We ran PBEsol on Co₂Si₃Ge [Pn3̄m] and found that its energy of formation is -0.46 eV per atom.

When Nb5Mn [P4/mmm] (+1% uniaxial strain along [100]) is calculated with r2SCAN, the lattice constant c is 9.795 Å, the density is 8.573 g/cm³, the mean distance to the nearest neighbour is 2.763 Å, the shortest distance from Mn to its first shell of neighbours is 2.709 Å, the longest distance from Mn to its first shell of neighbours is 2.709 Å and the mean transverse strain is -0.356 %.

We ran HSE06 on the Mg-Ta-Pt compound MgTaPt₆ [P4/mmm] and found that its energy of formation is -0.87 eV per atom.

When Ba2Au5Sb2P [P-4m2] is calculated with vdW-DF3-opt2 (remark: doubtful: it includes the strain energy of another functional's geometry), the energy of formation is -0.48 eV per atom.